transition-state theory on ωB97M(2)//PBE0-D3(BJ) predicts that the gas-phase reaction Ti(OiPr)4 + NH3 → Ti(NH2)(OiPr)3 + iPrOH (remark: not checked against measurements; the saddle lies below the separated products; the barrier from the reactants' complex may be much higher) has a log10 of the reaction frequency per molecule (s⁻¹) in 100 Pa of co-reactant at 200 °C of -4.3, a log10 of the reaction frequency per molecule (s⁻¹) in 100 Pa of co-reactant at 300 °C of -3.1 and a log10 of the reaction frequency per molecule (s⁻¹) in 100 Pa of co-reactant at 400 °C of -2.3.

transition-state theory on CCSD(T)//PBE0-D3(BJ) predicts that the gas-phase reaction MoCp(allyl)(CO)2 + NH3 → Mo(allyl)(NH2)(CO)2 + CpH (remark: not checked against measurements; the barrier from the reactants' complex may be much higher) has a log10 of the reaction frequency per molecule (s⁻¹) in 100 Pa of co-reactant at 200 °C of -22.5, a log10 of the reaction frequency per molecule (s⁻¹) in 100 Pa of co-reactant at 300 °C of -18.2 and a log10 of the reaction frequency per molecule (s⁻¹) in 100 Pa of co-reactant at 400 °C of -15.1.

transition-state theory on ωB97M(2)//PBE0-D3(BJ) predicts that the gas-phase reaction HfCp2Cl2 + H2O → HfCpCl2(OH) + CpH (remark: not checked against measurements; the barrier from the reactants' complex may be much higher) has a log10 of the reaction frequency per molecule (s⁻¹) in 100 Pa of co-reactant at 200 °C of -8.1, a log10 of the reaction frequency per molecule (s⁻¹) in 100 Pa of co-reactant at 300 °C of -6.2 and a log10 of the reaction frequency per molecule (s⁻¹) in 100 Pa of co-reactant at 400 °C of -4.9.

transition-state theory on r²SCAN-D4//PBE0-D3(BJ) predicts that the gas-phase reaction Sb(OtBu)3 + NH3 → Sb(NH2)(OtBu)2 + tBuOH (remark: not checked against measurements; the barrier from the reactants' complex may be much higher) has a log10 of the reaction frequency per molecule (s⁻¹) in 100 Pa of co-reactant at 200 °C of -2.9, a log10 of the reaction frequency per molecule (s⁻¹) in 100 Pa of co-reactant at 300 °C of -2.0 and a log10 of the reaction frequency per molecule (s⁻¹) in 100 Pa of co-reactant at 400 °C of -1.4.

transition-state theory on ωB97M-V gives the gas-phase reaction GaBr3 + H2O → GaBr2(OH) + HBr (remark: not checked against measurements; the saddle lies below the separated products; the barrier from the reactants' complex may be much higher) a log10 of the reaction frequency per molecule (s⁻¹) in 100 Pa of co-reactant at 200 °C of -1.6, a log10 of the reaction frequency per molecule (s⁻¹) in 100 Pa of co-reactant at 300 °C of -0.7 and a log10 of the reaction frequency per molecule (s⁻¹) in 100 Pa of co-reactant at 400 °C of -0.1.

transition-state theory on r²SCAN-D4//PBE0-D3(BJ) gives the gas-phase reaction SiH2I2 + NH3 → SiH2I(NH2) + HI (remark: not checked against measurements; the saddle lies below the separated products; the barrier from the reactants' complex may be much higher) a log10 of the reaction frequency per molecule (s⁻¹) in 100 Pa of co-reactant at 200 °C of 2.3, a log10 of the reaction frequency per molecule (s⁻¹) in 100 Pa of co-reactant at 300 °C of 2.4 and a log10 of the reaction frequency per molecule (s⁻¹) in 100 Pa of co-reactant at 400 °C of 2.4.

transition-state theory on ωB97M(2)//PBE0-D3(BJ) gives the gas-phase reaction Ru(EtCp)Me(CO)2 + SiH4 → Ru(EtCp)H(CO)2 + SiH3Me (remark: not checked against measurements; oxidative addition wasn't searched) a log10 of the reaction frequency per molecule (s⁻¹) in 100 Pa of co-reactant at 200 °C of -22.9, a log10 of the reaction frequency per molecule (s⁻¹) in 100 Pa of co-reactant at 300 °C of -18.5 and a log10 of the reaction frequency per molecule (s⁻¹) in 100 Pa of co-reactant at 400 °C of -15.4.

transition-state theory on ωB97M-V//PBE0-D3(BJ) gives the gas-phase reaction AlMeCl2 + H2O → AlCl2(OH) + CH4 (remark: not checked against measurements; the reactants first form a complex; the barrier from the reactants' complex may be much higher) a log10 of the reaction frequency per molecule (s⁻¹) in 100 Pa of co-reactant at 200 °C of 3.2, a log10 of the reaction frequency per molecule (s⁻¹) in 100 Pa of co-reactant at 300 °C of 3.1 and a log10 of the reaction frequency per molecule (s⁻¹) in 100 Pa of co-reactant at 400 °C of 3.1.

transition-state theory on ωB97M(2)//PBE0-D3(BJ) predicts that the gas-phase reaction TeCl2 + NH3 → TeCl(NH2) + HCl (remark: not checked against measurements; the saddle lies below the separated products; the barrier from the reactants' complex may be much higher) has a log10 of the reaction frequency per molecule (s⁻¹) in 100 Pa of co-reactant at 200 °C of 0.1, a log10 of the reaction frequency per molecule (s⁻¹) in 100 Pa of co-reactant at 300 °C of 0.4 and a log10 of the reaction frequency per molecule (s⁻¹) in 100 Pa of co-reactant at 400 °C of 0.7.

transition-state theory on PBE0-D3(BJ) predicts that the gas-phase reaction SeI2 + H2O → SeI(OH) + HI (remark: not checked against measurements; the barrier from the reactants' complex may be much higher) has a log10 of the reaction frequency per molecule (s⁻¹) in 100 Pa of co-reactant at 200 °C of -10.4, a log10 of the reaction frequency per molecule (s⁻¹) in 100 Pa of co-reactant at 300 °C of -8.2 and a log10 of the reaction frequency per molecule (s⁻¹) in 100 Pa of co-reactant at 400 °C of -6.6.

transition-state theory on r²SCAN-D4//ωB97M-V predicts that the gas-phase reaction Y(iPr-fmd)3 + H2O → Y(OH)(iPr-fmd)2 + HiPr-fmd (iPr-fmd: N,N'-diisopropylformamidinato) (remark: not checked against measurements; the saddle lies below the separated products; the reactants first form a complex; the barrier from the reactants' complex may be much higher) has a log10 of the reaction frequency per molecule (s⁻¹) in 100 Pa of co-reactant at 400 °C of 6.7.

transition-state theory on ωB97M(2)//PBE0-D3(BJ) gives the gas-phase reaction Y(OEt)3 + NH3 → Y(NH2)(OEt)2 + EtOH (remark: not checked against measurements; the saddle lies below the separated products; the reactants first form a complex; the barrier from the reactants' complex may be much higher) a log10 of the reaction frequency per molecule (s⁻¹) in 100 Pa of co-reactant at 200 °C of -1.0, a log10 of the reaction frequency per molecule (s⁻¹) in 100 Pa of co-reactant at 300 °C of 0.6 and a log10 of the reaction frequency per molecule (s⁻¹) in 100 Pa of co-reactant at 400 °C of 1.7.